wolfram (Im-3m), vacancy-mediated jump of one Si solute atom into an adjacent vacant W site, jump distance 2.74 Å, fractional displacement (0.5, 0.5, 0.5) | PBEsol (remark: not checked against measurements) | saddle-point energy relative to the initial state: 0.30 eV
elemental ruthenium (P6_3/mmc), vacancy-mediated jump of one Ga solute atom into an adjacent vacant Ru site, jump distance 2.7 Å, fractional displacement (1, 1, 0) | r2SCAN (remark: not checked against measurements) | saddle-point energy relative to the initial state: 0.71 eV
elemental rhodium (Fm-3m), vacancy-mediated jump of one Ge solute atom into an adjacent vacant Rh site, jump distance 2.69 Å, fractional displacement (0, 0.5, 0.5) | r2SCAN (remark: not checked against measurements) | saddle-point energy relative to the initial state: 0.46 eV
Nb (Im-3m), jump of one solute Ag atom into a neighboring Nb vacancy, 2.86 Å jump with fractional vector 0.5, 0.5, 0.5 | RPBE (remark: not checked against measurements) | saddle-point energy relative to the initial state: 0.81 eV